At the rSCAN level, orthorhombic RuAl2 (Fddd) ((001) in-plane biaxial strain of -1%) shows an energy difference ΔE with respect to the unstrained lattice of 3.428 meV/atom and an average in-plane normal stress (+ tensile, − compressive) of -4.049 GPa.
At the r2SCAN+D3(BJ)-ATM level, trigonal LiInRuH6 (P312) (remark: without LO-TO splitting) shows a highest phonon wavenumber at q = 0 (without LO–TO splitting) of 1942 cm⁻¹.
According to BEEF-vdW, triclinic Al2SeSH2 (P1) has an atomic volume of 21.7 Å3/atom.
At the DFT (PBEsol) level, tetragonal PtZn2Ga (P4/mmm) shows a lowest zone-center optical phonon frequency (negative if imaginary) of 88.51 cm⁻¹.
At the DFT (PBEsol) level, cubic Mn4Rh4BiSb3 (P-43m) shows a net magnetic moment μ of 1.09 Bohr magnetons per atom.
According to r2SCAN meta-GGA, trigonal WHfVO6 (P312) (remark: not the ground state) has a G_VRH of 122.6 GPa, a Hill Young's modulus E_H of 312.5 GPa, an elastic modulus C11 of 372.8 GPa, an elastic modulus C12 of 153.7 GPa, an elastic modulus C13 of 174.5 GPa and an elastic modulus C33 of 329.2 GPa.
According to r2SCAN meta-GGA, ScHf2B6 (P6/mmm) has a DOS within ~0.2 eV of E_F of 0.144 states/eV per atom, a G_VRH of 246.0 GPa, a Hill Young's modulus E_H of 550.3 GPa, an elastic modulus C11 of 600.3 GPa, an elastic modulus C12 of 52.43 GPa and an elastic modulus C13 of 101.7 GPa.
According to DFT (PBEsol), orthorhombic silver(I) sulfide (Cmcm) has a lowest zone-center optical phonon frequency (negative if imaginary) of 27.97 cm⁻¹.
According to r2SCAN+rVV10, trigonal ZrTiS4 (P-3m1) ((0001) in-plane biaxial strain of -2.25%) has an atomic volume of 20.3 Å3/atom.
According to HSE06 hybrid DFT, cubic Co3Ge (Pm-3m) has a lowest zone-center optical phonon frequency (negative if imaginary) of 178.8 cm⁻¹.
At the HISS level, Ca2RhPt3 (R-3m) shows a DOS within ~0.2 eV of E_F of 0.321 states/eV per atom.
According to DFT (PBEsol), CaNiMnGe2 (I-4m2) has a net magnetic moment μ of 0.46 Bohr magnetons per atom.
According to optB88-vdW, tetragonal TiWSi (P4/nmm) has an E_f of -0.37 eV per atom.
According to DD-r2SCANH, triclinic magnesium pyrovanadate (P-1) ((010) in-plane biaxial strain of -2%) has a calculated minimum direct band gap of 5.459 eV.
According to GW (G0W0@PBEsol), monoclinic C2Br4S2 (P21/c) (cell parameters taken from C2Cl4S2) has a calculated minimum direct band gap of 3.830 eV.
At the PET-MAD-S 1.6 (machine-learned potential) level, hexagonal Zr6RuAlC4 (P-6m2) shows an elastic modulus C44 of 83.50 GPa, a ν_H of 0.237, a polycrystalline longitudinal sound velocity of 6.693 km s⁻¹, an isotropic aggregate V_S of 3.931 km s⁻¹ and a Debye temperature Θ_D from the average sound velocity of 521.4 K.